Calculations on an O atom (neighbours Zn at 1.82 Å (which has 3 O), In at 2.10 Å (5 O), In at 2.23 Å (5 O); 3.91 Å from the defect) at an O vacancy (charge 0; the missing O was bonded to 3 In and 1 Ga; nearest metals In at 2.0 Å, Ga at 2.0 Å, In at 2.2 Å, In at 2.5 Å and Zn at 3.5 Å) in low-density amorphous InGaZnO4 (4.75 g/cm³) (broadened by 1 eV, energy scale aligned to the experimental peak of ZnO) with r2SCAN with half a core hole (remark: such values missed their lab check; a learned potential made the glass) yield an O K-edge absorption threshold (taken at a cross-section of 0.25 Mb) of 530.39 eV, a center of gravity of the O K-edge absorption from 528 to 548 eV of 538.60 eV, an O K-edge XAS peak position (1st of 5 peaks) of 533.3 eV, an energy of the 2nd of 5 maxima in the oxygen K-edge X-ray absorption spectrum of 536.5 eV, an O K-edge XAS peak energy E_peak (3rd of 5) of 538.3 eV and a location of the 4th of 5 maxima in the O K-edge absorption cross-section of 542.4 eV.